First-principles data

At the rev-vdW-DF2 level, CH3O adsorbed on Si/Ti-terminated Ti5Si3(0001) (1.44 nm² cell) (remark: not checked against measurements; the surface itself rearranges; the program warned about an electronic state) shows an average formation energy ΔE_form per adsorbed species at 9.7 adsorbates/nm², with gaseous CH4, H2O and H2 as references of -0.06 eV.

At the r2SCAN-D4/SMD//B3LYP-D4 level, the aqueous cleavage of the Si-O bond of Si(NH2)3-OSiH3 (a cluster model of silicon oxynitride) by H2PO4⁻ (3 further explicit waters, etchant at 1 mol/L, associative path) (remark: this method missed its lab check) shows a ΔGRC relative to isolated reactants (T = 25 °C) of 4.7 kJ/mol, a Gibbs free energy of the first transition state (Si-O bond formation and H transfer) relative to the separated reactants at 25 °C of 30.2 kJ/mol, a Gibbs free energy of the first intermediate (adduct) relative to the separated reactants at 25 °C of -24.3 kJ/mol, a relative Gibbs energy of TS2 (hydrogen transfer, 25 °C, separated reactants as zero) of -16.4 kJ/mol, a Gibbs energy ΔG of the 2nd intermediate (addition complex) relative to the infinitely separated reactants at 25 °C of -38.7 kJ/mol and a free energy of adduct intermediate IM3 with respect to the isolated reactants at 25 °C of -13.3 kJ/mol.

According to r2SCAN ΔSCF on r2SCAN+rVV10 geometries, an N atom (bonded to 2 C, and to Si of the surface) of intact adsorbed 1,2,4-triazole on amorphous SiO2 surface at a coverage of 4.1 F atoms per nm² (coverage 0.69 per nm²) (remark: not checked against measurements; one small patch, and a learned potential made the glass; the surface is metastable, as it has a lower form) has a core-level N 1s binding-energy shift (relative to N bonded to 2 C in gaseous triazole) of 1.47 eV, an initial-state part of the N 1s shift (relative to N bonded to 2 C in gaseous triazole) of 2.46 eV and a final-state (screening) part of the N 1s shift (relative to N bonded to 2 C in gaseous triazole) of -0.99 eV.

According to DFT (r2SCAN), interstitial H near the interface of SiO2 on Ge(001) (1.0 Å into the amorphous SiO2 from interface 2, bonded to 1 O at charge +1, bonded to 1 Ge at charge -1) (remark: one site in one model; one charge is only metastable; its rebonding leaves an atom further out short of a bond; its depth differs with its charge; the same calculation in HSE06 missed its lab check) has a +1/-1 trap level above the germanium valence band edge of 0.32 eV.

According to optB88-vdW//rev-vdW-DF2, the reaction N2H4* → NH2NH* + H* on Mo(110) precovered with 1.7 C6H6 per nm² (1.75 nm² cell) (remark: the same calculation in rev-vdW-DF2 missed its lab check on clean surfaces' barriers; the clean surface's cell may differ in width) has a transition-state destabilisation relative to the clean surface, both energies referenced to the gas (positive = less stable) of 0.26 eV.

At the PBEsol on r2SCAN geometries level, Sb on Si's site in NbSi2 [P6222] (remark: not checked against measurements) shows a defect formation energy of dissolved Sb, chemical potentials fixed by bulk Sb and bulk Si of 1.51 eV.

At the r2SCAN+rVV10 level, B+Gd co-substituted AlN in the zinc blende structure (cation site fractions: B 8.33%, Gd 8.33%) (stress-free, one quasi-random Al40B4Gd4N48 cell) (remark: not checked against measurements) shows an a-axis length of 4.385 Å.

At the DFT (r2SCAN) level, the C_i–V_Zr center in ZrSi [Cmcm] shows an Ω_rel (supercell size: 192 sites) of -0.1 Å³, a nearest defect atom–Si distance of 1.97 Å, a C defect to vacant-site-center distance of 1.81 Å and a net atomic charge of the C defect atom from Bader analysis of -2.15 e.

At the HSE06 on r2SCAN geometries level, a Zn atom (bonded to 5 O; 3.39 Å from the defect) at an O vacancy (charge 0; the missing O was bonded to 3 In; nearest metals In at 1.8 Å, In at 2.0 Å, In at 2.5 Å, Zn at 3.4 Å and Ga at 3.5 Å) in a-InGaZnO (In:Ga:Zn = 2:3:1) (remark: such values missed their lab check; a learned potential made the glass; the sign means little, as η is near 1) shows an electric quadrupole interaction constant C_Q(⁶⁷Zn) of -12.4 MHz.

According to hybrid DFT (HSE06), interstitial hydrogen in amorphous indium tin oxide (In:Sn = 5:1) (155-atom sample no. 6) (remark: a learned potential made the glass; the activation energy is too high, to judge by measurements on In-Ga-Zn oxides) has a long-range Em from the lowest-energy site in the +1 charge state of 1.27 eV.

According to r2SCAN+rVV10 on rescaled r2SCAN geometries, Ar trapped at a vacancy of Os in OsAl [Pm-3m] (Ar next to 8 Al and 6 Os) (remark: not checked against measurements; the small cell strains the interstitial, raising its energy) has an interstitial Ar–vacancy binding energy without zero-point correction (positive = attractive) of 6.66 eV and an Ar–vacancy binding energy (relative to interstitial Ar, positive for attraction, with r2SCAN ZPE correction) of 6.68 eV.

At the binary-encounter-Bethe (BEB) theory on G0W0 levels//ωB97X-D3(BJ) level, gaseous FeCl2(CO) (name: carbonyldichloroiron) (remark: not checked against measurements) shows an electron-impact TICS at 70 eV of 12.8 Å², an electron-impact TICS at 100 eV of 12.7 Å², an electron-impact TICS at 200 eV of 10.6 Å², an electron-impact TICS at 500 eV of 6.52 Å² and an electron-impact TICS at 1000 eV of 4.05 Å².

According to r2SCAN ΔSCF, the metal atom (of those within 4 Å) whose 1s level changes most at an O vacancy (charge +2) in a-InGaZnO (In:Ga:Zn = 2:1:1) (remark: not checked against measurements; a learned potential made the glass; without the cell's charged background, about 0.2 eV higher per unit of positive charge; some sites aren't minima in HSE06; most sites include a lasting rearrangement of the glass) has a Zn 2p binding energy minus its mean value in the defect-free film (averaged over 12 Zn sites) of 0.34 eV, a lowest shift in Zn 2p core-electron binding energy (ΔCEBE) among 12 zinc sites, measured from the zinc mean in the defect-free film of -0.13 eV, a Zn 2p chemical shift with respect to the average Zn 2p binding energy in the defect-free film, highest of 12 sites where that atom is zinc of 0.99 eV, a ΔEB(Zn 2p) relative to the Zn average in the defect-free film (mean of the 3 sites coordinated to 3 O) of 0.68 eV and a ΔEB(Zn 2p) relative to the Zn average in the defect-free film (mean of the 8 sites coordinated to 4 O) of 0.22 eV.

According to DFT (r2SCAN), the metal atom (of those within 4 Å) whose 1s level changes most at an O vacancy (charge +2) in amorphous In-Ga-Zn oxide (In:Ga:Zn = 3:1:2) (remark: such values missed their lab check, which had only other elements; a learned potential made the glass; some sites aren't minima in HSE06; some sites include a lasting rearrangement of the glass) has a mean magnitude of the ¹¹⁵In quadrupolar coupling constant C_Q over 17 sites where that atom is In of 270 MHz, a ¹¹⁵In C_Q magnitude (min. of 17 In sites) of 81 MHz, a largest absolute ¹¹⁵In quadrupole coupling constant C_Q among 17 sites where the atom is In of 409 MHz, a SD (1σ) of abs(C_Q) for ¹¹⁵In over 17 In sites of 87 MHz and a mean abs(C_Q) of ¹¹⁵In bonded to 5 O (11 sites) of 280 MHz.

According to PBEsol on r2SCAN geometries, an O vacancy (1.5 Å outside the electrode's outer plane that the polarization points towards; nearest its centre are N at 0.0 Å, Hf at 2.1 Å and Ti at 2.1 Å) in a stack of orthorhombic Hf0.5Zr0.5O2 between TiN(111) electrodes with 5.6 more O per nm² (remark: atoms' shifts narrowly missed their lab check; one small model of the interface; the oxide has a head-to-head domain wall; includes a wider rearrangement of the stack; atoms move off their sites) has a defect-induced O 1s XPS binding energy shift in the initial-state approximation for the one atom of the lower-valued of 2 types located 2.8 Å from the center of the defect of -0.15 eV, a defect-induced ΔEB(O 1s) (initial state, one atom 2.8 Å from the defect center, higher of 2 distinct values there) of -0.02 eV, a defect-induced O 1s BE shift without final-state effects (mean of 2 atoms 3.0 Å from the defect center) of -0.01 eV, a defect-induced N 1s BE shift without final-state effects (mean of 2 atoms 3.1 Å from the defect center) of -0.05 eV, a mean initial-state O 1s core-level shift (CLS) in binding energy due to the defect for 2 atoms at 3.2 Å from its centre (lower in value of 2 inequivalent sets there) of -0.12 eV and a defect-induced ΔEB(O 1s) (initial state, one atom 3.2 Å from the defect center, higher of 2 distinct values there) of 0.02 eV.

According to PBE0-D3(BJ)/SMD//B3LYP-D4, the wet-etch step in which HF2⁻(aq) cleaves the Zn-O bond of Zn(OH)(H2O)2-OGa(OH)2(H2O) (a cluster standing in for IGZO, ITO or another oxide of In, Ga, Zn or Sn) (3 further explicit waters, etchant at 1 mol/L, a path on which the metal first binds the new group) (remark: this method missed its lab check; includes the metal's uptake of water; the metal may hold too few waters; forms with a further bridge, which can be much lower, were left out) has a ΔGRC relative to isolated reactants (T = 25 °C) of -11.9 kJ/mol, a relative Gibbs energy of TS1 (Zn-F formation, 25 °C, separated reactants taken as zero) of 2.9 kJ/mol, a relative free energy ΔG of IM1 at 25 °C (bond still intact, new ligand other than water at the metal centre, separated reactants taken as zero) of -17.9 kJ/mol and a Gibbs free energy of TS2 (Zn–F bond formation) relative to the separated reactants at 25 °C of -4.9 kJ/mol.

According to HSE06 on r2SCAN geometries, an In atom (with a share of the trapped electrons; neighbours O at 2.07, 2.18, 2.28 and 2.38 Å; nearest metal Ga at 2.72 Å; 1.48 Å from the defect) at an O vacancy holding one H (charge -1; as H on metal; the missing O was bonded to 1 In and 3 Ga; nearest metals In at 1.5 Å, Ga at 1.7 Å, Ga at 2.1 Å, Ga at 2.7 Å and Ga at 3.0 Å) in amorphous InGaO_x (In/Ga = 1/1) (remark: such values missed their lab check, which had only other elements; a learned potential made the glass; metals trap two of the electrons, and in HSE06 such forms are almost never as stable as charge +1; includes a lasting rearrangement of the glass) has a ¹¹⁵In quadrupole coupling C_Q (eQV_zz/h) of -425 MHz and an EFG tensor asymmetry of 0.70.

At the r2SCAN+rVV10 level, the reaction Si-Si + NH3 → Si-NH2 + H-Si of one molecule with one Si-Si bond in Si52N56H16 supercell representing Si-rich amorphous SiN:H with 13 at% H (at one 2.43 Å bond picked for a low transition state, with the attacked Si bonded to 3 N and 1 Si, and the leaving Si to 1 H, 2 N and 1 Si at angles of 106°, 110° and 117° to the bond) (remark: this method missed its lab check on reaction energies; the glass is a bond-switching model; other bonds change too) shows a ΔG_rxn (25 °C, each gas at 1 bar) of 0.18 eV, a ΔG_rxn (400 °C, each gas at 1 bar) of 0.88 eV and a ΔG_rxn (900 °C, each gas at 1 bar) of 1.77 eV.

According to hybrid DFT (HSE06), Sb_N in w-AlN (charge +1, spin 1/2, about C3v symmetry, nucleus: Al with 4 N at 1.88 to 1.90 Å, 3.56 Å from the atom with the most spin, mean of 6 alike) (remark: the isotropic part lacks core polarization) has an aluminum-27 A-tensor principal value closest to zero of -1.79 MHz, an intermediate-magnitude principal value of the ²⁷Al hyperfine tensor of -2.52 MHz and a ²⁷Al principal hyperfine constant Aii (largest in magnitude) of -2.68 MHz.

According to rev-vdW-DF2, the SiH4* → SiH3* + H* step on Si-terminated CoSi2(111) at a 1,4-diisopropyl-1,4-diazabutadiene (iPr-dad) precoverage of 0.7 nm⁻² (1.49 nm² cell, iPr-dad: 1,4-diisopropyl-1,4-diazabutadiene) (remark: DFT didn't follow the whole path) has a stretched Si-H bond length in the TS geometry (bond breaking) of 1.53 Å, a ν_imag of the transition state (magnitude, slab frozen) of 124 cm⁻¹, a q_Bader(ads) at the TS of -0.01 e and a zero-point vibrational energy correction to the forward reaction barrier of -0.03 eV.

According to r2SCAN+rVV10, a bilayer of GaSe-type Ga2SSe (S-Ga-Ga-Se from the bottom) on PtSe2 in AbC BccB stacking (sites lettered from the bottom, anions in capitals, strained to a common lattice) (remark: not checked against measurements) has a valence band maximum with respect to the top-side vacuum level, at 0.17 of the Γ→K distance of -5.582 eV, a fraction of the VBM probability density in layer 1 from the bottom of 72 %, a fraction of the VBM probability density in layer 2 from the bottom of 28 %, a CBM at 0.72 of Γ→K vs. vacuum (top surface) of -4.078 eV, a contribution of layer 1 from the bottom to the conduction band minimum of 99 % and a contribution of layer 2 from the bottom to the conduction band minimum of 1 %.

According to RPBE//r2SCAN+rVV10, the removal of one surface atom as Ge(g) on clean p(2×2)-reconstructed Ge(100) surface with asymmetric (buckled) dimers after uptake of 12.5 S atoms/nm² (1.28 nm² cell) (remark: not checked against measurements; a rebuilt layer, which a real surface needn't reach; an upper bound) has a removal energy at the easiest site found, with any ligands taken from the surface of 4.41 eV.

According to rev-vdW-DF2, SiH3CH3 adsorbed on Si-terminated MnP-type RhSi(011) (axes b < a < c) precovered with 4.4 PF3 per nm² (1.58 nm² cell) has a net Bader charge of the adsorbate of 0.03 e, an adsorption-induced work function change of -0.10 eV and a highest harmonic vibrational frequency of the adsorbate of 3031 cm⁻¹.

At the DFT (r2SCAN) level, Cd on C's site in C [Fd-3m] (net spin 3 μB at charge +1 and 2 μB at charge 0) (remark: such energies were too low in their lab check) shows a vertical photoluminescence energy for electron capture at charge +1 of 3.08 eV, a vertical photoionization energy for electron emission from charge state 0 of 3.29 eV, a vertical emission energy for radiative capture of a hole by the defect in charge state 0 of 1.07 eV and an E_abs for hole photoemission to the valence band from q = +1 (vertical) of 1.28 eV.

According to DFT (r2SCAN), P-decorated Σ3 (112)[1-10] coherent twin boundary of bcc W (substituting for W, 1.36 solute atoms per nm²) has a minimum P-W distance of 2.58 Å, a Bader charge of the P solute of -0.98 e and an additional expansion perpendicular to the boundary plane vs. the clean boundary of -0.05 Å.

At the PBE0-D3(BJ) on r2SCAN+rVV10 geometries level, the reaction Zr-O + H2 → Zr-H + H-O of one molecule with one Zr-O bond in a-Zr2Al2O7 (at one 2.17 Å bond picked as typical, with the attacked Zr bonded to 7 O, and the leaving O to 1 Al and 2 Zr at angles of 97° and 107° to the bond) (remark: the same calculation in r2SCAN+rVV10 missed its lab check on reaction energies; a learned potential made the glass; other bonds change too; the search is unsure in glasses with a metal; the attacked bond doesn't fully break) shows an energy change on reaction, starting from the free gas and the gas-free glass (negative when favoured) of 1.65 eV.

At the r2SCAN ΔSCF on r2SCAN+rVV10 geometries level, a Si atom (in C3H9Si; bonded to 3 C, and to O of the surface) of reacted SiHMe3 (split into C3H9Si (on O) and H (on Zn)) on hydroxylated (0001) surface of wurtzite ZnO with 5.6 bridging OH groups per nm² (coverage 0.92 per nm²) (remark: its lab check passed, but had no case like this; the slab has an unscreened polarization field; the slab's own field lowers the top's lines by roughly 0.2 eV against the substrate's; other products may be lower) shows a Si 2p3/2 core-level binding energy (CLBE, from the surface's pre-adsorption vacuum level, aligned to one measured peak) of 103.45 eV.

According to hybrid DFT (HSE06), B on Ge's site with added H near the interface of GeO2 on Ge(001) (3.6 Å into the Ge from interface 1) (remark: one site in one model; shallow levels aren't counted) has a thermodynamically stable charge state with the Fermi level at the Ge valence band maximum of 0.00 e and a q at EF = E_CBM of Ge of -2 e.

According to PBEsol on HSE06 geometries, the P_Si–V_Si center in beta-SiC (3C polytype, charge -1, spin 1, about Cs symmetry) (remark: such values missed their lab check; not corrected for spin contamination; values under 150 MHz may be the supercell's) has a spin-spin contribution to the zero-field splitting D of 1726 MHz and a magnitude of the spin-spin contribution to the fine-structure parameter E of 43 MHz.

According to rev-vdW-DF2//r2SCAN+rVV10, the reaction O-H* + O-Ga(OH)2* → (O)2Ga(OH)* + H2O (condensation; following O-H* + GaMe3 → O-GaMe2* + CH4 and then O-GaMe2* + H2O → O-GaMe(OH)* + CH4 and then O-GaMe(OH)* + H2O → O-Ga(OH)2* + CH4; the grafted Ga is bonded to one O and one OH of the surface) on hydroxylated monoclinic HfO2(-111), with 2.3 terminal OH and 2.3 bridging OH per nm² (1.31 nm² cell) (remark: not checked against measurements) has a barrier height of 1.22 eV, an Ea,rev (from adsorbed products) of 0.29 eV and an energetic span δE, max(Ej − Ei) with state j after state i, desorption included of 1.96 eV.

At the hybrid DFT (HSE06) level, O_i in cubic Y2O3 (net spin 1 μB at charge -1 and 0 μB at charge -2) (remark: one charge is never the lowest (negative U)) shows a (-/2-) CTL above the VBM of 1.65 eV and a (-/2-) CTL below the CBM of 4.00 eV.

According to RPBE//rev-vdW-DF2, loss of the acetylacetonate ligand from Al(acac)(CH3)* giving Al(CH3)* + acac* on Pt(111) (acac: acetylacetonate) (remark: this method puts whole depositions too far uphill) has a reaction energy with each species adsorbed separately of 1.55 eV.